formula	symmetry	case	theory	remark	result	measured
Ti3Ta5	P4/mmm, #123	-	DFT-PBEsol	doubtful	imaginary refractive index (589 nm) 2.466	-
AuPbTeF	P4/nmm	-	DFT-PBEsol	-	elastic modulus C33 70.51 GPa; elastic modulus C44 25.83 GPa; Poisson's ratio ν_H in the Hill approximation 0.348; speed of sound (longitudinal, polycrystalline) 2.994 km/s; polycrystalline shear wave velocity 1.445 km/s; θ_D^el 173.8 K	-
LaLu5IrSe2	Amm2, #38	-	DFT-PBEsol	-	cell volume per atom 23.1 Å³ per atom	-
Cu2SO4	P2/c	-	r2SCAN+D3(BJ)	-	harmonic average of the effective mass of holes over crystal directions 1.775 mₑ	-
ZnSe	P63mc	started as P63mc (form 1)	GW (G0W0@r2SCAN)	-	theoretical direct band gap 2.556 eV	ZnSe (zincblende, F-43m): band gap = 2.7 eV (298 K)
GdCu2	Imma, #74	-	DFT-PBEsol	-	longest Cu–neighbour distance in the first coordination sphere 3.095 Å	-
VTe	Cmcm, #63	biaxial ε_∥ = -1%, (001) plane	MACE-MPA-0+D3(BJ) (machine-learned potential)	-	E_strain 1.300 meV per atom; average in-plane stress (tensile positive) -0.995 GPa	-
Ni3N2	R-3c, #167	same cell size and shape as Cr3N2	DFT-HSE06	-	theoretical band-gap energy 0.00 eV	-
Ru5Cu2Ni	R-3m, #166	-	DFT-r2SCAN	-	magnetic moment 0.26 μ_B/atom	-
Hf5Se9Te	P3m1, #156	biaxial ε_∥ = -1%, (0001) plane	r2SCAN+D3(BJ)	-	average DOS within approximately ±0.4 eV of the Fermi level 0.148 states/eV per atom; E_strain 2.495 meV per atom; average in-plane stress (tensile positive) -1.468 GPa	-
Cd2Zn4S2TeSe3	Cm, #8	-2% [001] uniaxial strain	DFT-PBEsol	-	average electron effective mass 0.09 mₑ	-
In6PAs2Sb3	Cm, #8	-	DFT-HSE06	-	ΔH_f -0.25 eV per atom	-
AgRu7	Fm-3m, #225	-	MACE-MPA-0 (machine-learned potential)	-	cell volume per atom 14.2 Å³ per atom	-
SrCuSeF	P4/nmm, #129	biaxial ε_∥ = +1.5%, (001) plane	HLE17	-	photon energy at which the absorption coefficient reaches 10 μm⁻¹ 3.359 eV; 589 nm reflectivity 17.04 %; refractive index at a wavelength of 589 nm 2.406; imaginary refractive index (589 nm) 0.002; refractive index at a wavelength of 193 nm 2.245; imaginary refractive index (193 nm) 1.178	-
Li3YSb2	P-3m1	-	DFT-HSE06	-	theoretical band-gap energy 0.00 eV	-
ZnY2Pd3	P4/mmm, #123	biaxial ε_∥ = -2%, (001) plane	DFT-r2SCAN	doubtful: the k-mesh, or the interpolation on it, may be too coarse	average DOS within approximately ±0.2 eV of the Fermi level 0.498 states/eV per atom; E_strain 5.945 meV per atom; average in-plane stress (tensile positive) -1.618 GPa	-